DFT results

Compound	Symmetry	Functional	Result
intermetallic Ti6MoCu	I4/mmm, #139	r²SCAN	net magnetic moment 0.00 μB/atom
intermetallic MnCoRh6	P4/mmm, #123	r²SCAN	resistivity times mean free path along worst axis 8.85 ×10⁻¹⁶ Ω m²